First-principles data

Compound & System & Functional & Remark & Shortest distance from the molecule's Mo to the surface's Cl [Å] & net Bader charge of the adsorbed molecule [e] \\
\hline
HfO2(-111) (monoclinic, chlorinated, terminal Cl 2.3/nm², bridging Cl 6.9/nm²) & MoOCl4 adsorbed, surface cell area 1.31 nm² & r²SCAN+rVV10 & includes the strain of a crowded layer & 3.11 & -0.02 \\